DFT results

[DFT-r2SCAN] K3TlTi2Nb2Te8(0001) slab [P-3m1]: work function = 3.01 eV
[r2SCAN+rVV10] ZnSn2Sb2(10-1) slab [C2/m]: work function = 4.04 eV
[DFT-r2SCAN] RuRe2O6 [Pbcn], (001) surface: work function = 4.71 eV
[DFT-r2SCAN] Fe3CoAl4(310) slab [Cmmm]: work function = 4.46 eV
[DFT-r2SCAN] ZrRh2Pt(110) slab [P4/mmm]: work function = 4.26 eV
[DFT-r2SCAN] Ba2Fe3IrAs4(010) slab [C222]: work function = 1.37 eV
[DFT-r2SCAN] LiBC(110) slab [I41md]: work function = 2.59 eV
[DFT-r2SCAN] HfFe(010) slab [Cmcm]: work function = 3.82 eV
[DFT-r2SCAN] Li2Pt5Al(201) slab [Pbam]: work function = 4.75 eV
[DFT-r2SCAN] Mn4Co4Ni [P-3m1], (10-11) surface: work function = 3.85 eV
[DFT-r2SCAN] Mn2CuGa(101) slab [I4/mmm]: work function = 3.93 eV
[DFT-r2SCAN] Ti3W5Ir2 [P4/mmm], (111) surface: work function = 4.49 eV